First-principles data

Within RPBE-D3//r2SCAN+rVV10, hydroxylated α-Al2O3(0001) (15.3 bridging OH per nm²) with adsorbed CH3Cl (intact molecule, surface coverage 0.73 nm^-2) (remark: not checked against measurements) is found to have an E_ad (negative values indicate attraction to the surface) of -0.41 eV.
Within RPBE//rev-vdW-DF2, SiH3SiH2SiH2* → SiH2SiH2* + SiH3* on Si-terminated Mo5Si3(110) (remark: not checked against measurements; a bond is so stretched that an adsorbate may be little more than its pieces) is found to have a ΔE_rxn (species adsorbed separately) of -1.12 eV.
The point defect S_{O} in alpha-quartz SiO2 (charge +1, spin 1/2, about C1 symmetry, nucleus: O with 2 Si at 1.62 Å, 3.31 Å from the atom with the most spin) was studied in r2SCAN on HSE06 geometries (remark: in a test radical the isotropic part was over 25% off the all-electron value), where its ¹⁷O isotropic hyperfine coupling constant equals -6.82 MHz and its ¹⁷O axial hyperfine parameter b with A∥ = a + 2b equals -2.55 MHz.
the gas-phase dissociative ionization e⁻ + MoCpH2 → MoH2⁺ (rearranged) + Cp + 2 e⁻ was studied in PBE0-D3(BJ)//ωB97X-D3(BJ) (remark: not checked against measurements), where its thermochemical reaction threshold ΔE(0 K) equals 10.47 eV.
Within ωB97X-D3(BJ), the oxidative addition reaction CuI + HCl → CuHClI in the gas phase (remark: a species has a lower, rearranged form; the path may end in a higher isomer of the product; a species is a high-lying triplet, not what would really form) is found to have a partial charge on the product's copper atom (Hirshfeld scheme) of 0.41 e.
Within r2SCAN+rVV10, a surface Mo atom (bonded to H and 10 Mo, and to Si of the adsorbate; level with the adsorbate-free surface's top heavy atom; one of 2 alike) beside reacted SiH4 (split into SiH (on Mo) and 3 × H (on Mo)) on clean (110) surface of molybdenum (surface coverage 0.89 nm⁻²) (remark: other products may be lower) is found to have a Mo–H bond length of 1.93 angstrom, a min. Mo-Mo bond distance of 2.66 angstrom, a d_max(Mo–Mo) of 3.32 angstrom and an interatomic distance of the Mo-Si bond (substrate to adsorbate) of 2.41 angstrom.
Within PBEsol ΔSCF on HSE06 geometries, an O atom (bonded to 2 Al at 1.77 to 1.79 Å and 2 In at 2.23 to 2.46 Å; 4.4 Å from the defect's centre; at the interface) at an O vacancy (charge +2; 1.2 Å into the amorphous Al2O3 from the interface) in a stack of amorphous Al2O3 layer on a bixbyite-structured In2O3(001) substrate (remark: atoms' shifts narrowly missed their lab check; one small model of the interface; not converged with the cell's size) is found to have a core-level O 1s binding-energy shift (relative to the mean line inside the bixbyite In2O3 without the defect) of 1.39 eV and an initial-state part of the O 1s shift (relative to the mean line inside the bixbyite In2O3 without the defect) of 0.48 eV.
a pair of neutral He and Al atoms in vacuum (ΔE = E_pair − ΣE_atom, lowest electronic state identified) was studied in scalar-relativistic LDA (remark: not checked against measurements), where its potential energy of interaction with the atoms 0.05 Å apart equals 5441.5 eV, its potential energy of interaction with the atoms 0.07 Å apart equals 3502.3 eV, its potential energy of interaction with the atoms 0.1 Å apart equals 2113.6 eV, its potential energy of interaction with the atoms 0.125 Å apart equals 1496.5 eV, its potential energy of interaction with the atoms 0.15 Å apart equals 1105.1 eV and its potential energy of interaction with the atoms 0.2 Å apart equals 658.3 eV.